formula & space group & system & theory & result & observed \\
\hline
Sn$_{2}$SSe & #31 & ε_[001] = -1%, uniaxial & vdW-DF-C09 & hole conductivity effective mass (directional harmonic mean) 0.245 m0 & - \\
ε-indium sulfide & - & - & HSE06@PBE & calculated lowest direct bandgap 1.704 eV & In2S3 (β, tetragonal, spinel type, I41/amd): smallest direct gap 2.03 eV \\